DFT results

α-cristobalite SiO₂(101) at a surface fluorine density of 4.9 nm⁻², ligand transfer F* + BF2Cl → Cl* + BF3, which hands Cl to a top Si atom (originally bonded to 3 O and 1 F), cell area 1.63 nm² / transition-state theory on rev-vdW-DF2//r2SCAN+rVV10 (remark: r2SCAN+rVV10 missed its lab check on barriers) / log10 of the rate of passing over the activation barrier in s⁻¹ per available site, gas reactant at 1 Torr, 150 °C -12.1 / log10 of the rate of passing over the activation barrier in s⁻¹ per available site, gas reactant at 1 Torr, 250 °C -9.6 / log10 of the rate of passing over the activation barrier in s⁻¹ per available site, gas reactant at 1 Torr, 350 °C -7.9 / common logarithm of the elementary-step rate constant in s⁻¹ at 150 °C, referenced to the adsorbed state -3.5 / common logarithm of the elementary-step rate constant in s⁻¹ at 250 °C, referenced to the adsorbed state -0.7 / common logarithm of the elementary-step rate constant in s⁻¹ at 350 °C, referenced to the adsorbed state 1.2